Within r2SCAN+U, Mg₄CoV₃P₁₆O₄₈ in P-1 is found to have a bulk modulus B of 68 GPa.
Within r2SCAN, LiAg₃O₄ in P2/m is found to have a bulk modulus B of 88 GPa.